DFT results

InGaZnO₄ (amorphous, quench rate = 270 K/ps), O atom (bonded to 1 In, 1 Ga and 1 Zn; 3.79 Å from the defect) at interstitial H (charge +1; as a hydroxyl; nearest metals Zn at 2.5 Å, In at 2.8 Å, In at 2.8 Å, Ga at 3.0 Å and In at 3.1 Å) by LAK on r²SCAN geometries (remark: such values missed their lab check; a learned potential made the glass) => quadrupole coupling C_Q of ¹⁷O 4.15 MHz